| compound | space group | theory | energy of mixing from NaCdAs and NaCdP in the F-43m structure [meV/atom] |
|---|---|---|---|
| ordered NaCdAs0.5P0.5 | P-4m2, #115 | WC | 2.946 |